DFT results

crystal & space group & case & functional & remark & result \\
\hline
diamond cubic silicon & Fd-3m & hydrogen–bismuth defect pair (H_i–Bi_Si), charge 0, C3v symmetry, local vibrational mode: the 2nd highest of 2, a bend or wag of H across its bond to Si, 2-fold degenerate & HSE06 at r²SCAN's lattice & - & harmonic mode frequency ω (64-site supercell, Brillouin zone sampled at one point) 832 1/cm \\
α-cristobalite SiO2(101) with a single-silanol density of 4.9 nm⁻² & - & band of the O-H stretch of OH bonded to Si (the lower in wavenumber of 2 such; one mode per cell) at the reacting site after the step O-H* + SiH2I2 → O-SiH2I* + HI, 1.6 nm² cell & rev-vdW-DF2 & such values missed their lab check in r2SCAN+rVV10; the product may have lower forms & harm. freq. 3542 1/cm \\